Compound, Symmetry, Theory, Result
Sc2Pd7Au3, #69, DFT (r2SCAN), shortest Sc–Pd bond length 2.79 Å; shortest Pd–Au bond length 2.81 Å; shortest Pd–Pd distance 2.82 Å
BaLaAlO4, #11, DFT (r2SCAN), shortest Al–O bond length 1.76 Å; shortest La–O bond length 2.40 Å; shortest Ba–O bond length 2.63 Å